Calculated properties

GGA-PBEsol predicts that KZnP (space group P63/mmc) (temperature: 300) has a lattice thermal conductivity along the most conductive direction at 300 K from the Boltzmann transport equation with PBEsol of 7.00 W/m·K, a phonon thermal conductivity κph in the direction where it is lowest, from the Boltzmann equation with the PBEsol functional at 300 K of 2.23 W/m·K, a lattice thermal conductivity anisotropy κ_max/κ_min at 300 K (PBEsol, BTE) of 3.13, an orientation-averaged κph at 300 K with all elements monoisotopic, from PBEsol Boltzmann transport of 5.62 W/m·K, an average phonon linewidth-to-frequency ratio at 300 K from the Boltzmann transport equation with PBEsol of 1.1 % and a thermal-conductivity-weighted median phonon mean free path Λ50 at 300 K (Boltzmann transport, PBEsol) of 18.3 nm.